Q: What does transition-state theory on optB88-vdW//r²SCAN+rVV10 give for the reaction MoCl5 → MoCl4* + Cl* at a full inhibitor layer of thiophene (bound by thiophene → C4H3S* + ½ H2; 3.9 per nm²), less one molecule per cell, on pristine (100) surface of TiN (A = 1.78 nm², P = 10 Pa) (remark: not checked against measurements; with estimated vibrations)?
A: The Arrhenius activation energy of the reaction from the adsorbed state (400 °C) is 0.44 eV, the log10 of the rate constant of the reaction from the adsorbed state in s⁻¹ (400 °C) is 9.9 and the log10 of the reverse rate constant in s⁻¹ (400 °C) is 8.2.

Task: estimate the r²SCAN+rVV10 result for (0001)-oriented wurtzite Al$_{0.67}$Sc$_{0.33}$N between shorted (111)-oriented platinum electrodes (8 cation planes thick, ordered alloy with zigzag chains of the rarer cation, fcc Pt strained to fit the film, single domain, with 1 N added for each outermost cation at its top interface, at the top electrode) (remark: this method missed its lab check; an interface reacted; includes any change in the interface's bonding).
Answer: change in the electron barrier on polarization switching (pointing away from the electrode minus toward it) 0.50 eV, change in the electron barrier on polarization switching (pointing away from the electrode minus toward it, scaled to a thick film) 0.50 eV and effective screening length 0.021 Å

Q: What does r²SCAN on HSE06 geometries give for $\mathrm{S_{N}}$ in β-silicon nitride [P6$_3$/m, #176] (charge -2, spin 1/2, on the N site with 3 Si at a mean 1.74 Å, about C1 symmetry, nucleus: N with 3 Si at 1.71 to 1.80 Å, 1.8 Å from the atom with the most spin) (remark: this charge is never the stable one; in a test radical the isotropic part was over 25% off the all-electron value)?
A: The isotropic ¹⁴N hyperfine coupling a is 46.2 MHz and the axial ¹⁴N hyperfine coupling b (A∥ = a + 2b) is 3.07 MHz.

Q: What does r²SCAN+rVV10 give for the coherent V/Co(100) film-substrate system with V strained to an fcc Co substrate?
A: The biaxial misfit strain (positive if stretched) (against its own bcc (100)) is -16.7 % and the biaxial misfit strain (positive if stretched) (against fcc (100) at the same volume per atom) is -6.5 %.

Q: What does ωB97M-V//ωB97X-D3(BJ) give for the gas-phase DEA reaction TiI₄ + e⁻ → TiI₃ + I⁻ (remark: not checked against measurements; unsure, as CCSD(T) disagrees)?
A: The thermochemical threshold energy at 0 K is -0.89 eV.

Task: estimate the DD-PBE0 result for F on O's site in amorphous Ga-Zn oxide (Ga:Zn = 2:1) (at an O site originally bonded to Ga at 1.85 Å, Ga at 1.90 Å, Ga at 1.90 Å, Fermi level at the conduction band minimum, against ½F2 and ½O2) (remark: a learned potential made the glass; not checked against measurements; one site in one model).
Answer: formation energy (charge +1) 0.70 eV and formation energy (charge -1) -0.20 eV

Q: What does RPBE//rev-vdW-DF2 give for Mo(NH$_3$)F$_4$* → Mo(NH$_2$)F$_4$* + H* on the Mo/N-terminated β-Mo$_2$N(001) surface (remark: this method puts whole depositions too far uphill)?
A: The reaction energy (each species adsorbed separately) is -0.28 eV.

Task: estimate the DFT-r2SCAN result for a Zn atom (bonded to 4 O; 3.81 Å from the defect) at an O vacancy (charge +2; the missing O was bonded to 1 In, 1 Ga and 1 Zn; nearest metals Zn at 2.2 Å, Ga at 3.0 Å, Zn at 3.4 Å, In at 3.4 Å and Zn at 3.4 Å) in a-InGaZnO$_4$ (low density, 5.24 g/cc) (remark: such values missed their lab check; a learned potential made the glass; the structure isn't a minimum in HSE06; includes a lasting rearrangement of the glass; the sign means little, as η is near 1).
Answer: quadrupole coupling C_Q of ⁶⁷Zn -18.0 MHz and field-gradient asymmetry η 0.96

Q: What does r²SCAN ΔSCF on r²SCAN+rVV10 geometries give for a surface Al atom (bonded to F and 3 N; 1.7 Å below the surface's top heavy atom; one of 3 alike) of AlN(0001) with 75% F coverage relative to the top-layer Al sites (remark: its lab check passed, but had no case like this; the slab has an unscreened polarization field; its calibration, in a metal, may not carry over)?
A: The core-level Al 2p3/2 binding energy (from the vacuum level, calibrated to one measured line) is 80.08 eV.

Task: estimate the harmonic transition-state theory on RPBE//rev-vdW-DF2 result for the surface reaction Al(CH$_3$)Cl_ads → Al(CH$_3$)_ads + Cl_ads on single-crystal Ru(0001).
Answer: log10 of the forward rate constant in s⁻¹ (200 °C) 11.9, log10 of the forward rate constant in s⁻¹ (300 °C) 12.0, log10 of the forward rate constant in s⁻¹ (400 °C) 12.0 and log10 of the backward rate constant in s⁻¹ (300 °C, per site at unit coverages) 9.4

Q: What does ωB97M-V//ωB97X-D3(BJ) give for gaseous GeCl2(C2H4) (name: dichloro(ethylene)germanium)?
A: The Cl 3p share of the orbital emptied by vertical ionization is 41 %, the Ge 4s share of the orbital emptied by vertical ionization is 27 %, the Ge 4p share of the orbital emptied by vertical ionization is 18 %, the C 2p share of the orbital emptied by vertical ionization is 12 % and the root-mean-square radius of the orbital emptied by vertical ionization is 2.1 Å.

Q: What does ωB97M(2)//PBE0-D3(BJ) give for the gas-phase reaction [V(NMe2)4]2 → 2 V(NMe2)4 (remark: not checked against measurements; a ground state's spin is unsure; the dimer is a loose pair)?
A: The dissociation enthalpy at 298 K is 19.1 kJ/mol.

Task: estimate the ωB97M-V//ωB97X-D3(BJ) result for gaseous MoO(NMe2) (name: (dimethylamido)oxomolybdenum).
Answer: change in the cation's energy on relaxing from the neutral's geometry -0.11 eV and change in the anion's energy on relaxing from the neutral's geometry -0.06 eV

Q: What does rev-vdW-DF2//r²SCAN+rVV10 give for the etch step *Ir + *Br → IrBr(g) (the Ir is an adatom, and takes Br from the terrace) on Ir(111) with 1.0 Br/nm² on the terrace (A = 1.02 nm² per surface cell) (remark: not checked against measurements; the open-shell product is less sure)?
A: The overall barrier (largest rise from any state to a later one, desorption included) is 5.42 eV.

Task: estimate the DFT-r2SCAN result for a $\mathrm{O_{i}}$-$\mathrm{O_{i}}$ pair in 4H-silicon carbide (global-minimum configuration found for each charge state) (remark: not checked against measurements).
Answer: lowest principal value of the elastic dipole (positive if it expands the crystal) (charge -2, Fermi level at the valence band top) 15.6 eV, middle principal value of the elastic dipole (positive if it expands the crystal) (charge -2, Fermi level at the valence band top) 17.9 eV and highest principal value of the elastic dipole (positive if it expands the crystal) (charge -2, Fermi level at the valence band top) 41.4 eV

Task: estimate the DFT-HSE06 result for charge-compensated Be-doped tetragonal Hf$_{0.5}$Zr$_{0.5}$O$_2$ (P42/nmc) with Be on 9.38% of cation sites and vacancies on 4.69% of O sites (stress-free, Zr$_{15}$Hf$_{14}$Be$_3$O$_{61}$ SQS supercell, one configuration) (remark: not checked against measurements; the tetragonal cell is distorted, and is tetragonal only on average).
Answer: shortest edge of the pseudocubic cell 5.050 Å, middle edge of the pseudocubic cell 5.061 Å and longest edge of the pseudocubic cell 5.164 Å

Q: What does r²SCAN+rVV10 give for W_4 cluster on the clean α-MoO$_3$(010) surface (unreacted on the surface) (remark: this method missed its lab check; an atom lies within the surface; a larger cell may hold a lower, longer shape; rests on an intact structure that is metastable against reacting with the surface; the flat form isn't level)?
A: The energy of the heaped or upright form less the flat-lying form is -0.60 eV.

Task: estimate the HSE06 on r²SCAN+rVV10 geometries result for rutile TiO$_2$ ((100) epilayer with +1% biaxial strain, sp. gr. C2/m) (remark: not checked against measurements; its symmetry isn't settled).
Answer: calculated band gap 3.40 eV

Q: What does transition-state theory on r²SCAN-D4//PBE0-D3(BJ) give for the gas-phase reaction YCp3 + NH3 → YCp2(NH2) + CpH (remark: not checked against measurements; the saddle lies below the separated products; the barrier from the reactants' complex may be much higher)?
A: The log10 of the rate per molecule in s⁻¹ under 100 Pa of the co-reactant (200 °C) is -2.3, the log10 of the rate per molecule in s⁻¹ under 100 Pa of the co-reactant (300 °C) is -1.3 and the log10 of the rate per molecule in s⁻¹ under 100 Pa of the co-reactant (400 °C) is -0.6.

Q: What does LAK ΔSCF on r²SCAN geometries give for an O atom (neighbours Ga at 1.86 Å (which has 4 O), Zn at 2.01 Å (4 O), In at 2.14 Å (5 O), In at 2.28 Å (5 O); 2.78 Å from the defect) at an O vacancy holding one H (charge +1; as H on metal; the missing O was bonded to 3 In and 1 Ga; nearest metals In at 2.2 Å, In at 2.2 Å, In at 2.3 Å, Ga at 2.4 Å and In at 3.1 Å) in amorphous In-Ga-Zn oxide (In:Ga:Zn = 4:1:1) (remark: not checked against measurements; a learned potential made the glass; without the cell's charged background, about 0.2 eV higher per unit of positive charge)?
A: The core-level O 1s binding-energy shift (relative to its element's mean in the defect-free film) is 0.39 eV.

Task: estimate the r²SCAN-D4//ωB97X-D3(BJ) result for the gas-phase dissociative ionization e⁻ + tBuNHNH2 → CH3C(CH2)(CH3)NHNH2⁺ (rearranged) + H + 2 e⁻ (parent molecule: tert-butylhydrazine).
Answer: thermochemical threshold energy at 0 K 8.85 eV

Task: estimate the r²SCAN with half a core hole result for an O atom (neighbours Zn at 1.95 Å (which has 5 O), Zn at 1.96 Å (4 O), Zn at 2.07 Å (4 O), In at 2.20 Å (4 O); 3.38 Å from the defect) at an O vacancy (charge 0; the missing O was bonded to 2 In and 2 Zn; nearest metals Zn at 1.7 Å, In at 1.7 Å, In at 2.3 Å, Zn at 3.0 Å and Ga at 3.5 Å) in amorphous indium gallium zinc oxide with an atomic ratio of In:Ga:Zn = 1:1:2 (remark: such values missed their lab check; a learned potential made the glass; the structure isn't a minimum in HSE06).
Answer: shift of the onset of the O K-edge absorption (relative to the same atom without the defect) 0.03 eV and shift of the centroid of the O K-edge absorption (relative to the same atom without the defect) 0.05 eV

Task: estimate the CCSD(T)//ωB97X-D3(BJ) result for the gas-phase dissociative ionization e⁻ + InMe(OSiH3) → In(OSiH3) + CH3⁺ + 2 e⁻ (remark: not checked against measurements).
Answer: thermochemical threshold energy at 0 K 10.29 eV

Task: estimate the HSE06 on r²SCAN geometries result for an O atom (bonded to 3 In and 1 Zn at 1.99 to 2.28 Å) (the lower in coupling of 2 such) in amorphous indium gallium zinc oxide with an atomic ratio of In:Ga:Zn = 10:1:1 (undefected host, quenched structure no. 2) (remark: such values missed their lab check; a learned potential made the glass).
Answer: quadrupole coupling C_Q of ¹⁷O -1.40 MHz